Computed values

Calculations on an unsupported 4-cation-layer (001) slab cleaved from ferroelectric o-HfO2 (Pca21) (polar along c, F⁻ addition (positive face) paired with O-to-F exchange (negative face), 1 of each per cell, in-plane area 26 Å²) with r2SCAN+rVV10 (remark: not checked against measurements) yield an average bond length of 2-fold coordinated F at the positive polar surface of 2.24 Å, an avg. Bader charge of F (CN = 2, +P surface) of -0.78 e, an average bond length of 2-fold coordinated O at the positive polar surface of 2.00 Å, an avg. Bader charge of O (CN = 2, +P surface) of -1.28 e, an average bond length of 3-fold coordinated O at the positive polar surface of 2.16 Å and an avg. Bader charge of O (CN = 3, +P surface) of -1.25 e.